First-principles data

Experimentally, unstrained CuBi (NiAs type, P63/mmc) has a band gap of 0 eV (a metal, no gap). When CuBi [#51] (under biaxial strain of +2% in the (001) plane) is calculated with HSE06+D3(BJ), the theoretical electronic band gap is 0.00 eV. We ran SCAN on Na<sub>3</sub>Ba<sub>2</sub>SrAsSb<sub>2</sub> [#38] (remark: doubtful: it includes the strain energy of another functional's geometry) and found that its heat of formation is -0.98 eV atom⁻¹. We ran PBEsol+DMFT on L12 Ni<sub>3</sub>Fe (under biaxial strain of +3% in the (111) plane) and found that its max. long-lived d moment (PM state) is 2.628 μB and its largest instantaneous d-shell moment m<sub>inst</sub> is 2.818 μB. When Sr<sub>3</sub>Ag<sub>4</sub>Si<sub>2</sub> [#12] (lattice fixed to that of Sr<sub>3</sub>Zn<sub>4</sub>Si<sub>2</sub>) is calculated with GGA-PBEsol, the DOS within ~0.2 eV of E<sub>F</sub> is 0.440 states/eV per atom. We ran GGA-PBEsol on Ga<sub>4</sub>N<sub>2</sub>PAs [#156] (ordered P3m1 structure with 20% unlike-atom pairs) and found that its average volume per atom is 16.0 Å³/atom. When V<sub>3</sub>Co [#223] is calculated with r2SCAN+rVV10, the average volume per atom is 12.2 Å³/atom. We ran EAM (force field) on Co<sub>2</sub>Ag [#139] (remark: without LO-TO splitting) and found that its ω<sub>max</sub>(Γ) is 251 1/cm. We ran GGA-PBEsol on Pt<sub>7</sub>Al<sub>3</sub> [#12] and found that its lattice parameter a is 13.77 Å, its cell length b is 4.036 Å, its unit-cell parameter c is 5.410 Å, its crystallographic density D<sub>x</sub> is 16.48 g cm⁻³, its average nearest-neighbor distance is 2.556 Å and its angle β between the conventional lattice vectors a and c is 104.2 °. When AsBi [#12] is calculated with MS-B86bl, the average volume per atom is 28.6 Å³/atom. When Ni2Se3 [R-3] is calculated with DFT-LDA (remark: doubtful: it includes the strain energy of another functional's geometry), the heat of formation is -0.32 eV atom⁻¹. We ran PET-MAD-S 1.6 (machine-learned potential) on TaW<sub>7</sub> [#123] and found that its heat of formation is -0.04 eV atom⁻¹. We ran M06-2X on BaSrTi<sub>2</sub>Sn<sub>4</sub>O<sub>12</sub> [#107] and found that its theoretical electronic band gap is 5.30 eV. When UNiC<sub>2</sub> [#129] is calculated with HSE, the theoretical electronic band gap is 0.00 eV. When BeMg<sub>3</sub>SeTe<sub>3</sub> [#38] is calculated with GGA-PBEsol, the hole conductivity effective mass (directional harmonic mean) is 0.388 m_e, the Voigt–Reuss–Hill shear modulus is 15.74 GPa, the E<sub>VRH</sub> is 42.16 GPa, the ν (Hill average) is 0.339 and the longitudinal sound velocity v<sub>l</sub> (polycrystalline) is 4.046 km/s. We ran CAM-B3LYP on MgVO<sub>3</sub> [#63] (under biaxial strain of +2.4% in the (100) plane) and found that its net magnetic moment μ is 0.20 μB per atom. We ran GGA-PBEsol on In3GaPAs3 [Cm] and found that its lattice parameter a is 13.91 Å, its cell length b is 4.190 Å, its unit-cell parameter c is 7.263 Å, its crystallographic density D<sub>x</sub> is 5.334 g cm⁻³, its average nearest-neighbor distance is 2.509 Å and its angle β between the conventional lattice vectors a and c is 99.84 °.